[RPBE] RhSi (rhodium silicide) [Pnma, no. 62], Si on Rh's site paired with one Rh vacancy (remark: not checked against measurements): complex binding energy for Rh vacancy and Si on Rh's site (> 0 is attractive) = 0.46 eV
[r2SCAN+rVV10] Zn on B's site beside a vacancy of N in free-standing monolayer h-BN (remark: not checked against measurements): complex binding energy for neutral pair from neutral constituents (> 0 is attractive) = 6.70 eV
[RPBE] Al2Lu [Fd-3m, no. 227], Al on Lu's site paired with one Lu vacancy (remark: not checked against measurements): complex binding energy for Lu vacancy and Al on Lu's site (> 0 is attractive) = -0.08 eV
[PBEsol] W5Si3 (pentatungsten trisilicide) [I4/mcm, no. 140], W on Si's site paired with one Si vacancy (remark: not checked against measurements): complex binding energy for Si vacancy and W on Si's site (> 0 is attractive) = 0.00 eV
[RPBE] LiAl (lithium aluminide) [Fd-3m, no. 227], Li on Al's site paired with one Al vacancy (remark: not checked against measurements; its lowest form is Li vacancy plus 2 × Li on Al's site): complex binding energy for Li vacancy and 2 × Li on Al's site (> 0 is attractive) = -0.31 eV
[RPBE] Al3Nb (niobium trialuminide) [I4/mmm, no. 139], Nb on Al's site paired with one Al vacancy, Al3Ti-type structure (remark: not checked against measurements; uses lower magnetic states in which it wasn't relaxed): complex binding energy for Al vacancy and Nb on Al's site (> 0 is attractive) = 0.34 eV
[rev-vdW-DF2] F_Se–V_Se complex with both defects in the same Se plane of free-standing monolayer 2H-WSe2 (remark: the same atoms are lower as another defect; not checked against measurements): complex binding energy for neutral pair from neutral constituents (> 0 is attractive) = 0.17 eV
[r2SCAN+rVV10] zirconium atom replacing tungsten next to a missing sulfur atom in a free-standing 2H-WS2 monolayer (remark: not checked against measurements): complex binding energy for neutral pair from neutral constituents (> 0 is attractive) = 0.21 eV
[RPBE] Ni2Al3 [P-3m1, no. 164], Al on Ni's site paired with one Ni vacancy (remark: not checked against measurements): complex binding energy for Ni vacancy and Al on Ni's site (> 0 is attractive) = 0.17 eV
[rev-vdW-DF2] a vacancy of Mo beside O on S's site in free-standing monolayer 2H-MoS2 (remark: not checked against measurements): complex binding energy for neutral pair from neutral constituents (> 0 is attractive) = 0.28 eV
[RPBE] Ru2Al3 [I4/mmm, no. 139], Al on Ru's site paired with one Ru vacancy (remark: not checked against measurements; uses lower magnetic states in which it wasn't relaxed): complex binding energy for Ru vacancy and Al on Ru's site (> 0 is attractive) = 0.30 eV
[HSE06] W on Mo's site beside a vacancy of Se in free-standing monolayer 2H-MoSe2 (remark: not checked against measurements): complex binding energy for neutral pair from neutral constituents (> 0 is attractive) = 0.01 eV
[r2SCAN] RuAl (ruthenium aluminide) [Pm-3m, no. 221], Ru on Al's site paired with one Al vacancy (remark: not checked against measurements; its lowest form is Ru vacancy plus 2 × Ru on Al's site; uses lower magnetic states in which it wasn't relaxed): complex binding energy for Ru vacancy and 2 × Ru on Al's site (> 0 is attractive) = 0.36 eV
[PBEsol] Al3Zr (zirconium trialuminide) [Pm-3m, no. 221], Al on Zr's site paired with one Zr vacancy (remark: not checked against measurements): complex binding energy for Zr vacancy and Al on Zr's site (> 0 is attractive) = -0.07 eV
[RPBE] NiSi (nickel monosilicide) [Pnma, no. 62], Ni-Si divacancy (remark: not checked against measurements): complex binding energy for Si vacancy and Ni vacancy (> 0 is attractive) = 0.30 eV
[PBEsol] PdAl [P2_13, no. 198], Al on Pd's site paired with one Pd vacancy (remark: not checked against measurements): complex binding energy for Pd vacancy and Al on Pd's site (> 0 is attractive) = 0.09 eV
[PBEsol] CaSi2 [R-3m], Ca on Si's site paired with one Si vacancy (remark: not checked against measurements): complex binding energy for Si vacancy and Ca on Si's site (> 0 is attractive) = 2.09 eV
[HSE06] monolayer 2H-MoTe2:V (free-standing), V on the Mo site with an adjacent vacancy of Te (remark: not checked against measurements): complex binding energy for neutral pair from neutral constituents (> 0 is attractive) = 0.43 eV
[r2SCAN] Re2Al [I4/mmm], Al on Re's site paired with one Re vacancy (remark: not checked against measurements; uses lower magnetic states in which it wasn't relaxed): complex binding energy for Re vacancy and Al on Re's site (> 0 is attractive) = 0.96 eV
[r2SCAN] Al2La [Fd-3m, no. 227], Al on La's site paired with one La vacancy (remark: not checked against measurements): complex binding energy for La vacancy and Al on La's site (> 0 is attractive) = 0.00 eV
[r2SCAN+rVV10] Pd on Pt's site beside a vacancy of Se in free-standing monolayer 1T-PtSe2 (remark: not checked against measurements): complex binding energy for neutral pair from neutral constituents (> 0 is attractive) = 0.27 eV
[RPBE] IrAl [Pm-3m, no. 221], Ir-Al divacancy (remark: not checked against measurements; pairs of vacancies form at almost no cost in this crystal): complex binding energy for Al vacancy and Ir vacancy (> 0 is attractive) = -0.38 eV
[RPBE] Al2Ca [Fd-3m, no. 227], Al on Ca's site paired with one Ca vacancy (remark: not checked against measurements): complex binding energy for Ca vacancy and Al on Ca's site (> 0 is attractive) = 0.01 eV
[r2SCAN] Al5Mo [R-3c], Al on Mo's site paired with one Mo vacancy (remark: not checked against measurements; uses lower magnetic states in which it wasn't relaxed): complex binding energy for Mo vacancy and Al on Mo's site (> 0 is attractive) = 0.09 eV